{"compound": "Ru3Ir2NiCu2", "space_group": "C222", "method": "DFT-PBEsol", "density [g/cm³]": 14.17, "mean distance to the nearest neighbour [Å]": 2.597, "lattice constant a [Å]": 5.203, "lattice constant b [Å]": 7.561, "lattice constant c [Å]": 5.202, "mean distance from the Ir site to its 12 nearest neighbours [Å]": 2.626}
{"compound": "WVMo₂S₈", "space_group": "P6̄m2", "method": "rev-vdW-DF2", "density [g/cm³]": 5.347, "mean distance to the nearest neighbour [Å]": 2.396, "lattice constant a [Å]": 3.167, "lattice constant c [Å]": 24.43, "mean distance from the V site to its 6 nearest neighbours [Å]": 2.353}
{"compound": "ordered SrTi₀.₅Zr₀.₅O₃", "space_group": "P4/mmm", "method": "DFT-PBEsol", "density [g/cm³]": 5.246, "mean distance to the nearest neighbour [Å]": 2.134, "lattice constant a [Å]": 4.030, "lattice constant c [Å]": 7.998, "mean distance from the Zr site to its 6 nearest neighbours [Å]": 2.039}
{"compound": "TiSnSi₂O₈", "space_group": "P3", "system": "P3 ordering, 88% unlike pairs", "method": "DFT-PBE", "density [g/cm³]": 2.332, "mean distance to the nearest neighbour [Å]": 1.677, "lattice constant a [Å]": 5.565, "lattice constant c [Å]": 18.62}
{"compound": "ordered Mg₀.₅Cd₀.₅WO₃", "space_group": "R3", "method": "DFT-PBE", "density [g/cm³]": 8.487, "mean distance to the nearest neighbour [Å]": 2.050, "lattice constant a [Å]": 5.030, "lattice constant c [Å]": 16.08, "mean distance from the W site to its 6 nearest neighbours [Å]": 2.058}
{"compound": "RhCuAl₂", "space_group": "P4mm", "method": "DFT-PBE", "density [g/cm³]": 6.517, "mean distance to the nearest neighbour [Å]": 2.535, "lattice constant a [Å]": 3.261, "lattice constant c [Å]": 5.283, "mean distance from the Rh site to its 10 nearest neighbours [Å]": 2.658}
{"compound": "GdZnTl", "space_group": "P6₃/mmc", "method": "DFT-PBEsol", "density [g/cm³]": 10.48, "mean distance to the nearest neighbour [Å]": 2.879, "lattice constant a [Å]": 4.677, "lattice constant c [Å]": 7.145, "mean distance from the Gd site to its 12 nearest neighbours [Å]": 3.237}
{"compound": "CoCu", "space_group": "C2/m", "method": "DFT-PBE", "density [g/cm³]": 8.925, "mean distance to the nearest neighbour [Å]": 2.448, "lattice constant a [Å]": 8.307, "lattice constant b [Å]": 2.496, "lattice constant c [Å]": 4.454, "β of the conventional cell [°]": 99.24}
{"compound": "WTaGeSi₃", "space_group": "Cm", "method": "DFT-r2SCAN", "density [g/cm³]": 10.06, "mean distance to the nearest neighbour [Å]": 2.637, "lattice constant a [Å]": 8.673, "lattice constant b [Å]": 3.271, "lattice constant c [Å]": 6.548, "β of the conventional cell [°]": 112.0}
{"compound": "CuSbTe₂ (copper antimony ditelluride)", "space_group": "Pnma", "method": "PBE+D3(BJ)", "density [g/cm³]": 6.542, "mean distance to the nearest neighbour [Å]": 2.622, "lattice constant a [Å]": 6.759, "lattice constant b [Å]": 4.261, "lattice constant c [Å]": 15.53, "mean distance from the Te site to its first shell of neighbours [Å]": 2.612}
{"compound": "rock-salt indium monophosphide", "method": "DFT-PBEsol", "density [g/cm³]": 5.958, "mean distance to the nearest neighbour [Å]": 2.729, "lattice constant a [Å]": 5.457, "mean distance from the P site to its 8 nearest neighbours [Å]": 3.011, "observed": "InP (F-43m): density = 4.79 g/cm³ (300 K)"}
{"compound": "HfTiSnSiO8", "space_group": "Pmmm", "method": "DFT-PBEsol", "density [g/cm³]": 6.365, "mean distance to the nearest neighbour [Å]": 1.941, "lattice constant a [Å]": 3.013, "lattice constant b [Å]": 6.580, "lattice constant c [Å]": 6.594, "mean distance from the Ti site to its 6 nearest neighbours [Å]": 1.996}
{"compound": "Sr₂AlNbO₆ (strontium aluminum niobate)", "space_group": "P4/mmm", "method": "DFT-PBEsol", "density [g/cm³]": 5.434, "mean distance to the nearest neighbour [Å]": 2.078, "lattice constant a [Å]": 3.921, "lattice constant c [Å]": 7.775, "mean distance from the Al site to its 6 nearest neighbours [Å]": 1.952}
{"compound": "In₃P₂As", "space_group": "P3m1", "method": "DFT-PBEsol", "density [g/cm³]": 5.068, "mean distance to the nearest neighbour [Å]": 2.559, "lattice constant a [Å]": 4.205, "lattice constant c [Å]": 10.30, "mean distance from the In site to its 4 nearest neighbours [Å]": 2.575}
{"compound": "Zr2TiCrN4", "space_group": "P2/m", "method": "DFT-PBE", "density [g/cm³]": 6.591, "mean distance to the nearest neighbour [Å]": 2.172, "lattice constant a [Å]": 5.307, "lattice constant b [Å]": 3.142, "lattice constant c [Å]": 5.440, "β of the conventional cell [°]": 110.0}
{"compound": "Al₂AsPO₈", "space_group": "P222", "method": "PBE+D3(BJ)", "density [g/cm³]": 2.722, "mean distance to the nearest neighbour [Å]": 1.684, "lattice constant a [Å]": 4.802, "lattice constant b [Å]": 5.052, "lattice constant c [Å]": 7.239, "mean distance from the As site to its 4 nearest neighbours [Å]": 1.744}